First-principles data

* NH2/Rh(111): rev-vdW-DF2 smallest bond length between N of the adsorbate and Rh of the surface 2.06 Å, length of the N–H bond in the adsorbed state 1.02 Å